Formula  Symmetry  Case  Method  Remark  Result
amorphous In-Ga-Zn oxide (In:Ga:Zn = 2:1:1)  -  In atom (bonded to 6 O; 3.70 Å from the defect) at an O vacancy holding two H (charge +2; as one H on metal and a hydroxyl; the missing O was bonded to 1 In, 1 Ga and 2 Zn; nearest metals In at 1.8 Å, Zn at 2.0 Å, Zn at 2.2 Å, Ga at 2.4 Å and Zn at 3.6 Å)  HSE06 on r2SCAN geometries  such values missed their lab check, which had only other elements; a learned potential made the glass  quadrupole coupling constant C_Q of ¹¹⁵In -369 MHz
B1 N1  F4̄3m  diffusion of interstitial H, path: the lowest for long-range travel, charge +1  PBEsol  not checked against measurements  lowest eigenvalue of the saddle-point elastic dipole tensor relative to the orientation-averaged ground state (positive for lattice expansion) -6.0 eV; intermediate principal value of the saddle-point elastic dipole tensor relative to the orientation-averaged ground state (positive = expansive) -3.0 eV; largest principal value of the saddle-point elastic dipole tensor relative to the orientationally averaged ground-state dipole tensor (positive for lattice expansion) -1.2 eV
cluster of 6 Pt atoms on a MoS₂ monolayer  -  energetically best arrangement flat on the substrate  r2SCAN+rVV10  -  smallest Pt-Pt separation within the cluster 2.54 Å; nearest-neighbour distance to surface S 2.20 Å; Bader net charge on the supported cluster (positive = electron-deficient) 0.00 e; m_s of the cluster (Hirshfeld, net) 1.2 Bohr magnetons; cluster–support adhesion energy, E_adh (gas-phase cluster fixed in the adsorbed geometry as reference, positive for binding) 4.89 eV
Rb3Au7  Cmmm  r2SCAN structure, axes a < c < b  HSE06 + Boltzmann transport with a constant relaxation time  the same calculation in r2SCAN missed its lab check on Hall coefficients for a constant mean free path; a component's sign depends on the scattering that is assumed; so anisotropic that a polycrystal's value can lie far from the mean  low-field Hall coefficient R_0 for H ∥ a at T = 295 K -0.441 ×10⁻¹⁰ m³/C; ordinary Hall coefficient R_0 at 295 K in a weak field parallel to b (negative for electron-like carriers) -0.302 ×10⁻¹⁰ m³/C; ordinary part of the weak-field Hall coefficient at 295 K for H//c (R_H < 0 if electron-like) 5.71 ×10⁻¹⁰ m³/C; ordinary Hall coefficient R_0 in the weak-field limit at 295 K, averaged over directions (negative for electron-like carriers) 1.66 ×10⁻¹⁰ m³/C
CH₃C(ads) on tetragonal MoSi₂(112), Si termination  -  simulation cell of 1.24 nm² in the surface plane  rev-vdW-DF2  not checked against measurements; the surface itself rearranges; lies above a mixture of thinner and denser layers in rev-vdW-DF2  integral formation energy per adsorbate at 8.1 nm⁻², CH₄(g)/H₂(g) references 1.96 eV
Au ad-cluster of 2 atoms on Pt(111)  -  before reaction with the surface  RPBE  the same calculation in r2SCAN+rVV10 missed its lab check  energy of the heaped or upright form less the flat-lying form 0.91 eV
aqueous-phase scission of the silicon–oxygen bond in Si(OH)₂F-OSiH₃ (a molecular model for SiO₂) by HCl  -  3 more waters included explicitly, 1 mol dm⁻³ etchant with its components already associated, proceeds associatively, not by the lowest path found  PBE0-D3(BJ)/SMD//B3LYP-D4  this method missed its lab check  activation free energy at 25 °C (largest rise from the reactants or any earlier minimum) 95.1 kJ/mol
aqueous-phase ligand substitution [Cd(H₂O)₇]²⁺ + C₂H₂N₃⁻ → [Cd(C₂H₂N₃)(H₂O)₅]⁺ + 2 H₂O  -  ligand, in any protonation state: 1,2,4-triazole  ωB97M-V/SMD//B3LYP-D4 with 12 explicit outer waters  this method missed its lab check; the method's mean absolute error on like measurements is 1.8 log units  log10 of the complex formation constant at 25 °C 5.8; standard reaction Gibbs energy at 25 °C -33.2 kJ/mol
bare Mo(110)  -  reaction Hf(NMe2)4 → C8H23HfN4* + H* (by C-H scission; Hf(NMe2)4 = tetrakis(dimethylamido)hafnium) at a full inhibitor layer of butanethiol (bound by BuSH → C4H9S* + ½ H2; 5.9 per nm²), less one molecule per cell,, 1.54 nm² cell, gas at 10 Pa  transition-state theory on optB88-vdW//r2SCAN+rVV10  not checked against measurements; a higher saddle may lie on the way; an unconfirmed saddle; with estimated vibrations  Arrhenius activation energy of the surface reaction starting from the adsorbed state at 250 °C 2.34 eV; log10(k/s⁻¹) from the adsorbed state at 250 °C -13.4; log10 of the reactive uptake coefficient at 250 °C -25.9
N on O's site in amorphous In-Zn oxide (In:Zn = 5:1)  -  at an O site originally bonded to Zn at 1.86 Å, Zn at 1.98 Å, In at 2.04 Å  r2SCAN  a learned potential made the glass; not checked against measurements, and a related check on crystals missed; one site in one model; in a larger cell the conduction band may take its electrons  (+/−) level relative to the valence band maximum 1.00 eV
gaseous TaO(OMe)2  -  name: dimethoxooxotantalum  binary-encounter-Bethe (BEB) theory on Hartree-Fock orbitals with an ωB97M-V threshold  not checked against measurements; Hartree-Fock's electronic state may differ from DFT's  50 eV total electron ionisation (EI) cross-section 12.4 Å²; 70 eV total electron ionisation (EI) cross-section 13.6 Å²; 100 eV total electron ionisation (EI) cross-section 13.7 Å²; 200 eV total electron ionisation (EI) cross-section 11.4 Å²; 500 eV total electron ionisation (EI) cross-section 6.99 Å²; 1000 eV total electron ionisation (EI) cross-section 4.31 Å²
the aqueous cleavage of the Si-Br bond of SiH2(SiH3)-Br (a cluster model of silicon after a halogen's etch) by HF2⁻  -  3 further explicit waters, etchant at 1 mol/L, associative path  r2SCAN-D4/SMD//B3LYP-D4  this method missed its lab check; the change with temperature is unreliable; rough, as its top isn't a saddle  log10(k_Eyring/s⁻¹) per bond at 80 °C with 1 mol/L etchant 7.1